First-principles data

Task: estimate the r2SCAN result for the (021) surface of MnCoB2 (Pmc21).
Answer: surface energy per unit area 2.36 J/m2

Q: What does r2SCAN give for CrNi2Ga2 (C2/m)?
A: The atomic volume is 13.4 Å³ per atom.